Calculated properties

According to r2SCAN on HSE06 geometries, an Os-on-Ga substitution (Os_Ga) in cubic gallium arsenide (charge 0, spin 1/2, about C3v symmetry, nucleus: Ga with 4 As at 2.45 to 2.46 Å, 4.09 Å from the atom with the most spin, mean of 3 alike) (remark: sensitive to the k-mesh) has an atomic spin population (Voronoi partitioning) of 0.037 electrons.
At the r2SCAN on HSE06 geometries level, an Y-on-Hf substitution adjacent to a Zr-on-Hf substitution (Y_Hf–Zr_Hf) in m-hafnium oxide (charge 0, spin 1/2, about C1 symmetry, nucleus: Hf with 7 O at 2.05 to 2.18 Å, 2.16 Å from the atom with the most spin) shows an atomic spin population (Voronoi partitioning) of -0.015 electrons.
At the DFT-HSE06 level, a Hf-on-Al substitution adjacent to an Al vacancy (Hf_Al–V_Al) in corundum (alumina) (charge -3, spin 1/2, about C1 symmetry, nucleus: Al with 6 O at 1.81 to 2.00 Å, 3.42 Å from the atom with the most spin) shows an atomic spin population (Voronoi partitioning) of 0.005 electrons, an atomic s spin population ρs (PAW sphere) of 0.002 electrons, a Np↑ − Np↓ in the atom's PAW sphere of 0.002 electrons and a d-orbital spin population in the atom's PAW sphere of 0.001 electrons.
According to DFT-HSE06, O on N's site next to Si on N's site in beta-Si3N4 (P63/m) (charge -1, spin 1/2, on the N site with 3 Si at a mean 1.74 Å and the N site with 3 Si at a mean 1.74 Å, about C1 symmetry, nucleus: Si with 3 N at 1.74 to 1.78 Å and 1 Si at 2.19 Å, 4.72 Å from the atom with the most spin) has an atomic spin population (Voronoi partitioning) of 0.125 electrons, an atomic s spin population ρs (PAW sphere) of 0.026 electrons, a Np↑ − Np↓ in the atom's PAW sphere of 0.044 electrons and a d-orbital spin population in the atom's PAW sphere of 0.003 electrons.
At the PBEsol on HSE06 geometries level, Mn on Ge's site in rutile GeO2 (P42/mnm) (charge -1, spin 2, about D2h symmetry, nucleus: Mn with 6 O at 1.92 to 2.04 Å, part of the defect and with the most spin) shows an atomic spin population (Voronoi partitioning) of 3.390 electrons.
At the PBEsol on HSE06 geometries level, a Cd-on-Ga substitution adjacent to a P vacancy (Cd_Ga–V_P) in zincblende gallium phosphide (F-43m, no. 216) (charge +1, spin 1/2, about Cs symmetry, nucleus: Ga with 3 P at 2.31 to 2.32 Å, 4.3 Å from the atom with the most spin) (remark: this charge is never the stable one) shows an atomic spin population (Voronoi partitioning) of 0.136 electrons.
According to PBEsol on HSE06 geometries, substitutional Au adjacent to substitutional In (Au_Si–In_Si) in diamond cubic silicon (Fd-3m, no. 227) (charge 0, spin 1, about C3v symmetry, nucleus: In with 3 Si at 2.54 Å and 1 Au at 2.75 Å, part of the defect, 2.75 Å from the atom with the most spin) (remark: the ground state is unsure) has an atomic spin population (Voronoi partitioning) of 0.031 electrons.
According to r2SCAN on HSE06 geometries, a vanadium-on-Si substitution adjacent to H in an interstitial position in 4H-silicon carbide (4H polytype, charge 0, spin 1, on the quasi-cubic site of Si, about Cs symmetry, nucleus: Si with 4 C at 1.84 to 1.90 Å, 3.15 Å from the atom with the most spin, mean of 2 alike) has an atomic spin population (Voronoi partitioning) of 0.007 electrons.
At the DFT-HSE06 level, a Fe-on-Si substitution (Fe_Si) in zincblende SiGe (an ordered alloy, charge 0, spin 2, about C3v symmetry, nucleus: Ge with 3 Si at 2.39 to 2.40 Å and 1 Fe at 2.47 Å, 2.47 Å from the atom with the most spin) shows an atomic spin population (Voronoi partitioning) of -0.064 electrons, an atomic s spin population ρs (PAW sphere) of -0.002 electrons, a Np↑ − Np↓ in the atom's PAW sphere of -0.063 electrons and a d-orbital spin population in the atom's PAW sphere of 0.005 electrons.
According to PBEsol on HSE06 geometries, a N-on-O substitution adjacent to a Si-on-La substitution (N_O–Si_La) in hexagonal lanthanum oxide (P-3m1, no. 164) (charge -1, spin 1/2, on the O site with 4 La at a mean 2.39 Å, about C1 symmetry, nucleus: La with 7 O at 2.32 to 2.74 Å, 6.71 Å from the atom with the most spin) (remark: this charge is never the stable one; the cell is far too small for this state) has an atomic spin population (Voronoi partitioning) of 0.008 electrons.
At the PBEsol on HSE06 geometries level, a Ga-on-Si substitution adjacent to a S-on-O substitution (Ga_Si–S_O) in quartz (silica) (P3221, no. 154) (charge +2, spin 1/2, about C1 symmetry, nucleus: Si with 3 O at 1.58 to 1.60 Å and 1 S at 2.35 Å, 2.35 Å from the atom with the most spin) shows an atomic spin population (Voronoi partitioning) of 0.003 electrons.
According to DD-PBE0 on HSE06 geometries, La on Hf's site next to interstitial H in HfSiO4 (I41/amd) (charge +2, spin 1, about C1 symmetry, nucleus: Hf with 8 O at 2.03 to 2.30 Å, 2.09 Å from the atom with the most spin) (remark: the defect's images may have set the spin's place) has an atomic spin population (Voronoi partitioning) of -0.013 electrons.
According to DFT-HSE06, a Ga-on-Al substitution adjacent to H in an interstitial position (Ga_Al–H_i) in wurtzite aluminum nitride (charge 0, spin 1/2, about Cs symmetry, nucleus: Ga with 4 N at 1.94 to 1.95 Å, part of the defect, 2.46 Å from the atom with the most spin) (remark: this charge is never the stable one) has an atomic spin population (Voronoi partitioning) of 0.000 electrons, an atomic s spin population ρs (PAW sphere) of 0.001 electrons and a d-orbital spin population in the atom's PAW sphere of -0.001 electrons.
At the DD-PBE0 on HSE06 geometries level, a C-vacancy complex (C_Ge–V_Ge) in diamond-cubic germanium (Fd-3m, no. 227) (at the measured lattice, charge -2, spin 1, about Cs symmetry, nucleus: Ge with 4 Ge at 2.46 to 2.49 Å, 7.11 Å from the atom with the most spin, mean of 2 alike) shows an atomic spin population (Voronoi partitioning) of 0.036 electrons.
At the DFT-HSE06 level, Cr on Sn's site in rutile SnO2 (P42/mnm) (charge +2, spin 1, about C2v symmetry, nucleus: Sn with 6 O at 2.02 to 2.21 Å, 4.08 Å from the atom with the most spin, mean of 2 alike) shows an atomic spin population (Voronoi partitioning) of -0.006 electrons, an atomic s spin population ρs (PAW sphere) of -0.003 electrons, a Np↑ − Np↓ in the atom's PAW sphere of -0.006 electrons, a d-orbital spin population in the atom's PAW sphere of -0.003 electrons and a f-electron spin density integrated over the atomic PAW sphere of 0.001 electrons.
According to r2SCAN on HSE06 geometries, a Mn-on-Mg substitution (Mn_Mg) in periclase (magnesium oxide) (charge +1, spin 2, about D4h symmetry, nucleus: Mn with 6 O at 1.98 to 2.17 Å, part of the defect and with the most spin) has an atomic spin population (Voronoi partitioning) of 3.713 electrons.